First-principles data

r2SCAN+rVV10 run on amorphous HfO2 with 6.7 F per nm², reaction F* + HfCl4 → Cl* + HfFCl3, 1.19 nm² cell (remark: one patch of a glass that a learned potential made; the saddle may be that of another motion; the slab has a lower form) finished: Bader charge of the reacting F atom at the transition state = -0.76 e, Bader charge of the reacting Cl atom at the transition state = -0.64 e
r2SCAN+rVV10 run on clean (110) facet of Mo, reaction MoF6 → MoF4* + F* + F* at a full inhibitor layer of acetylacetone (enol) (bound by Hacac → C5H7O2* + ½ H2; 3.3 per nm²), simulation cell cross-section 1.54 nm² (remark: the inhibitors move aside, over an unknown barrier) finished: Bader charge of the reacting F atom at the transition state = -0.72 e
r2SCAN+rVV10 run on TiN(111) fully covered by F atoms sitting where the next N layer would be, reaction F* + MoO2Cl2 → MoO2FCl2* (bound by one of its O in the place of that F), simulation cell cross-section 0.93 nm² (remark: the saddle may be that of another motion) finished: Bader charge of the reacting F atom at the transition state = -0.74 e, Bader charge of the reacting Mo atom at the transition state = 2.33 e, Bader charge of the reacting O atom at the transition state = -1.23 e
r2SCAN+rVV10 run on clean (110) facet of W, reaction WF6 → WF5* + F*, simulation cell cross-section 1.13 nm² finished: Bader charge of the reacting F atom at the transition state = -0.72 e